Simulation summary

La2O9Si3 (No. 176) was studied in r2SCAN meta-GGA, where its electronic permittivity by r2SCAN equals 2.98.